DFT results

[r2SCAN+rVV10] Y-substituted polar orthorhombic Hf0.5Zr0.5O2 with Y on 6.25% of cation sites, having compensating vacancies on 1.56% and uncompensated vacancies on 1.56% of its O sites, mechanically free, single SQS configuration Hf15Zr15Y2O62, uniform polarization flip, spacer layers turn polar and polar layers turn into spacers (remark: not checked against measurements; an electronic state is unsure): polarization switching barrier = 43.5 meV per formula unit, energy difference between the reversed and initial states at fixed dopant positions = 16.1 meV per formula unit, ferroelectric polarization Ps along c, half of the total reversal 2P_s = 45.2 μC/cm2